Computed values

MgSc2O4 (space group Fd-3m) by DFT-r2SCAN -> highest polar LO phonon frequency 700 cm^-1
WO(P2O7) (space group #12) by r²SCAN and r²SCAN+rVV10 -> highest polar LO phonon frequency 1373 cm^-1
BaFe2OS2 (space group #59) by r²SCAN and HSE06 -> highest polar LO phonon frequency 690 cm^-1
RbKS (space group #62) by r²SCAN and r²SCAN+rVV10 -> highest polar LO phonon frequency 248 cm^-1
Ba2BiVO6 (space group #36) by DFT-r2SCAN -> highest polar LO phonon frequency 867 cm^-1
CaAgRhF6 (space group #102) by DFT-r2SCAN (remark: has imaginary modes) -> highest polar LO phonon frequency 561 cm^-1
NaPTeO5 (space group P-1) by DFT-r2SCAN -> highest polar LO phonon frequency 1207 cm^-1
rhombohedral GeTe by r²SCAN and r²SCAN+rVV10 -> highest polar LO phonon frequency 169 cm^-1
BiSb3Te6 (space group #160) by r²SCAN and r²SCAN+rVV10 -> highest polar LO phonon frequency 171 cm^-1
Ba2AgInO4 (space group #123) by DFT-r2SCAN -> highest polar LO phonon frequency 691 cm^-1
Sr5CaSe6 (space group #12) by r²SCAN and r²SCAN+rVV10 -> highest polar LO phonon frequency 220 cm^-1
Ca2BiSbO6 (space group R-3) by DFT-r2SCAN -> highest polar LO phonon frequency 679 cm^-1
EuPSe3 (space group #14) by r²SCAN+rVV10 and HSE06 -> highest polar LO phonon frequency 468 cm^-1
SrZnO2 (space group #152) by DFT-r2SCAN -> highest polar LO phonon frequency 644 cm^-1
Ruddlesden–Popper Ba3Hf2S7 (space group #139) by r²SCAN and r²SCAN+rVV10 -> highest polar LO phonon frequency 421 cm^-1
BaAuF4 (space group #140) by r²SCAN and HSE06 -> highest polar LO phonon frequency 475 cm^-1